Computed values

## Ta2Nb10RuAu3 (space group Pmmm)
DFT (r2SCAN) results
reflectivity (450 nm): 66 %
reflectivity (550 nm): 66 %
reflectivity (633 nm): 66 %
reflectivity (650 nm): 66 %

## Bi3AuNi (space group P21/m)
r²SCAN+rVV10 results
reflectivity (450 nm): 60 %
reflectivity (550 nm): 62 %
reflectivity (633 nm): 63 %
reflectivity (650 nm): 63 %

## hafnium(IV) telluride (space group R-3m)
r²SCAN+rVV10 results
reflectivity (450 nm): 21 %
reflectivity (550 nm): 44 %
reflectivity (633 nm): 54 %
reflectivity (650 nm): 55 %

## GaPd5Sc6 (space group Cmmm)
DFT (r2SCAN) results
reflectivity (450 nm): 25 %
reflectivity (550 nm): 37 %
reflectivity (633 nm): 53 %
reflectivity (650 nm): 56 %

## Pt2Pd8Sb (space group C2/m)
DFT (r2SCAN) results
reflectivity (450 nm): 63 %
reflectivity (550 nm): 66 %
reflectivity (633 nm): 69 %
reflectivity (650 nm): 70 %

## Ga3Rh2Mg3 (space group Cmcm)
DFT (r2SCAN) results
reflectivity (450 nm): 52 %
reflectivity (550 nm): 51 %
reflectivity (633 nm): 55 %
reflectivity (650 nm): 56 %

## Mg2ZrTa3N6 (space group C2/m)
DFT (r2SCAN) results
reflectivity (450 nm): 46 %
reflectivity (550 nm): 55 %
reflectivity (633 nm): 56 %
reflectivity (650 nm): 56 %

## Pd7Ge (space group Fm-3m)
DFT (r2SCAN) results
reflectivity (450 nm): 55 %
reflectivity (550 nm): 67 %
reflectivity (633 nm): 70 %
reflectivity (650 nm): 70 %

## ScRhAuZn (space group F-43m)
DFT (r2SCAN) results
reflectivity (450 nm): 41 %
reflectivity (550 nm): 39 %
reflectivity (633 nm): 51 %
reflectivity (650 nm): 54 %

## Ga2Zn2CaBa (space group P-3m1)
DFT (r2SCAN) results
reflectivity (450 nm): 47 %
reflectivity (550 nm): 55 %
reflectivity (633 nm): 55 %
reflectivity (650 nm): 55 %

## Ni3ScCa2As4 (space group P-4m2)
DFT (r2SCAN) results
reflectivity (450 nm): 36 %
reflectivity (550 nm): 37 %
reflectivity (633 nm): 40 %
reflectivity (650 nm): 40 %

## C14 Fe2Sc (space group P63/mmc)
DFT (r2SCAN) results
reflectivity (450 nm): 52 %
reflectivity (550 nm): 56 %
reflectivity (633 nm): 57 %
reflectivity (650 nm): 57 %